First-principles data

When subsurface phosphorus occupying an interstitial position in Si-terminated TaSi2(10-12) (P areal density 1.0 nm⁻², energetically preferred site in the top 2.15 Å of the solid) is calculated with RPBE on rescaled rev-vdW-DF2 geometries (remark: the same calculation in rev-vdW-DF2 missed its lab check on pure metals; a host atom moved far off its site; metastable, as a structure with a displaced host atom lies over 1 eV lower), the formation energy of absorbed P from gas-phase PH3 with 3/2 H2(g) as by-product (negative means exothermic) is 2.93 eV and the energy referenced to phosphorus adsorbed on the surface is 4.01 eV.
We ran BEEF-vdW on rescaled rev-vdW-DF2 geometries on a subsurface H interstitial at the Rh(211) stepped surface (energetically most favourable site 2.15–4.3 Å into the slab, at 1.4 H atoms per square nanometre) and found that its incorporation energy of H with μ_H = ½ E(H2) (gas-phase molecule, negative if exothermic) is 0.46 eV.
When an interstitial Si atom beneath the Pt(111) surface (Si areal density 2.1 nm⁻², energetically preferred site in the top 2.15 Å of the solid) is calculated with BEEF-vdW on rescaled rev-vdW-DF2 geometries (remark: the same calculation in rev-vdW-DF2 missed its lab check on pure metals; metastable, as a structure with a displaced host atom lies lower), the absorption energy (Si taken from solid Si, negative if exothermic) is -1.50 eV and the energy referenced to silicon adsorbed on the surface is 0.00 eV.
We ran r2SCAN+rVV10 on rescaled rev-vdW-DF2 geometries on subsurface sulfur occupying an interstitial position in Si-terminated ZrSi2(021) (axes c < a < b, 1.6×10¹⁴ S atoms/cm², most stable site 2.58–5.16 Å deep) (remark: the same calculation in rev-vdW-DF2 missed its lab check on pure metals; metastable, as a structure with a displaced host atom lies over 1 eV lower) and found that its S incorporation energy referenced to gaseous H2S minus H2 (negative means exothermic) is 4.49 eV and its energy referenced to sulfur adsorbed on the surface is 6.60 eV.
When subsurface oxygen occupying an interstitial position in Sc-terminated ScSi(010) (axes c < a < b, 1.7×10¹⁴ O atoms/cm², most stable site 2.15–4.3 Å deep) is calculated with rev-vdW-DF2 (remark: this method missed its lab check on pure metals; run without spin, though it may be magnetic), the O incorporation energy referenced to gaseous H2O minus H2 (negative means exothermic) is -1.39 eV and the energy referenced to oxygen adsorbed on the surface is 0.10 eV.
When δ-Ni2Si(100), Ni termination, with O in a subsurface interstitial site (b < a < c setting, O coverage 1.9 nm⁻², lowest-energy site 2.15–4.3 Å deep) is calculated with BEEF-vdW on rescaled rev-vdW-DF2 geometries (remark: the same calculation in rev-vdW-DF2 missed its lab check on pure metals; the clean slab may be magnetic), the O incorporation energy referenced to gaseous H2O minus H2 (negative means exothermic) is 2.56 eV.